* monoclinic Ga6NPAs4 (Cm, no. 8), neutral As antisite on the Ga site (site 4 of 6), cell size N_atoms = 36: r2SCAN meta-GGA maximum displacement of a host atom from its unrelaxed position 0.884 angstrom
* orthorhombic Pt2Ta (Immm, no. 71), neutral H in an interstitial position, cell size N_atoms = 27: r2SCAN meta-GGA maximum displacement of a host atom from its unrelaxed position 0.051 angstrom
* Ti6NO2 (P-31m), neutral O interstitial, 27-atom cell: r2SCAN meta-GGA maximum displacement of a host atom from its unrelaxed position 0.086 angstrom
* rhombohedral Al2Fe3V3 (R3m, no. 160), neutral vanadium antisite on the Al site (next to 7 Fe and 7 V), cell size N_atoms = 32: r2SCAN meta-GGA (remark: doubtful) maximum displacement of a host atom from its unrelaxed position 0.084 angstrom
* tetragonal ordered PbSe0.375Te0.625 (P-4m2, no. 115), neutral Te self-interstitial, cell size N_atoms = 32: r2SCAN meta-GGA maximum displacement of a host atom from its unrelaxed position 1.372 angstrom
* orthorhombic PtNbB (Cmcm, no. 63), neutral O in an interstitial position, cell size N_atoms = 30: r2SCAN meta-GGA maximum displacement of a host atom from its unrelaxed position 0.325 angstrom
* Ga4AlBP6 (P3m1), neutral Al-on-B antisite, 48-atom cell: r2SCAN meta-GGA maximum displacement of a host atom from its unrelaxed position 0.251 angstrom
* tetragonal SnZn4La2Ge3 (P-4m2, no. 115), neutral B in an interstitial position, cell size N_atoms = 30: r2SCAN meta-GGA maximum displacement of a host atom from its unrelaxed position 0.926 angstrom
* CaAgF4 (C2/c), neutral F interstitial, 24-atom cell: r2SCAN meta-GGA maximum displacement of a host atom from its unrelaxed position 0.989 angstrom
* CaCu7O12 (Im-3), neutral N interstitial, 40-atom cell: r2SCAN meta-GGA maximum displacement of a host atom from its unrelaxed position 1.153 angstrom
* ZrNb5N6 (R32), neutral O interstitial, 48-atom cell: r2SCAN meta-GGA maximum displacement of a host atom from its unrelaxed position 0.252 angstrom
* hexagonal RhU2Si3 (P6/mmm, no. 191), neutral C in an interstitial position, cell size N_atoms = 36: DFT (PBEsol) maximum displacement of a host atom from its unrelaxed position 0.235 angstrom
* cubic InCuNi4 (F-43m, no. 216), neutral H in an interstitial position, cell size N_atoms = 24: r2SCAN meta-GGA (remark: not the ground state; doubtful) maximum displacement of a host atom from its unrelaxed position 0.219 angstrom
* TaMnGa2 (P4/mmm), neutral He interstitial, 32-atom cell: r2SCAN meta-GGA maximum displacement of a host atom from its unrelaxed position 0.209 angstrom
* trigonal ZrAgKF6 (P312, no. 149), neutral H in an interstitial position, cell size N_atoms = 27: HSE06 hybrid DFT maximum displacement of a host atom from its unrelaxed position 2.222 angstrom
* tetragonal InZnLa2 (P4/mmm, no. 123), neutral In vacancy, cell size N_atoms = 32: r2SCAN meta-GGA maximum displacement of a host atom from its unrelaxed position 0.055 angstrom
* monoclinic Ti5Te8 (C2/m, no. 12), neutral C in an interstitial position, cell size N_atoms = 26: r2SCAN meta-GGA maximum displacement of a host atom from its unrelaxed position 0.395 angstrom
* LaZn5Ga7 (C2), neutral O interstitial, 26-atom cell: r2SCAN meta-GGA maximum displacement of a host atom from its unrelaxed position 0.311 angstrom
* TlSe-type InKS2, neutral K self-interstitial, cell size N_atoms = 32: r2SCAN meta-GGA maximum displacement of a host atom from its unrelaxed position 1.307 angstrom
* tetragonal CuPd3Pt2 (P4/mmm, no. 123), neutral N in an interstitial position, cell size N_atoms = 54: r2SCAN meta-GGA maximum displacement of a host atom from its unrelaxed position 0.233 angstrom
* Ba3Rh2BiO9 (P-3m1), neutral O vacancy (next to 1 Rh), 30-atom cell: r2SCAN meta-GGA maximum displacement of a host atom from its unrelaxed position 0.387 angstrom
* tetragonal Mo2V (I4/mmm, no. 139), neutral C in an interstitial position, cell size N_atoms = 27: r2SCAN meta-GGA maximum displacement of a host atom from its unrelaxed position 0.338 angstrom
* trigonal SnBa2Te3 (P-3m1, no. 164), neutral Li in an interstitial position, cell size N_atoms = 24: r2SCAN meta-GGA maximum displacement of a host atom from its unrelaxed position 0.251 angstrom
* In2B3N5 (Cm), neutral N vacancy (site 5 of 5), 30-atom cell: r2SCAN meta-GGA maximum displacement of a host atom from its unrelaxed position 0.453 angstrom